At the rev-vdW-DF2 level, the splitting of adsorbed PH into hydrogen and phosphorus adatoms on the ruthenium/silicon-terminated (110) face of RuSi with the CsCl crystal structure shows a d(P–H) at the transition state for the bond being cleaved of 1.89 Å, a magnitude of the TS imaginary frequency with the slab atoms held fixed of 305 cm⁻¹, a net atomic Bader charges summed over the adsorbate in the transition state of -0.55 e and a zero-point vibrational energy correction to the forward reaction barrier of -0.04 eV.